Computed values

ordered Ga0.75Al0.25P0.25Sb0.75, (11-20) film, thickness: approx. 8 Å, indexing: ordered cell, substitution: Bi for outermost Sb; BEEF-vdW; valence band maximum below the vacuum level 4.71 eV
Co7Al (Fm-3m), Al_Co× (next to 12 Co), 32-atom simulation cell; PBEsol+DMFT; largest paramagnetic-state d-shell local moment at long times 0.702 μB; maximum short-time (τ = 0) d-shell moment 1.616 μB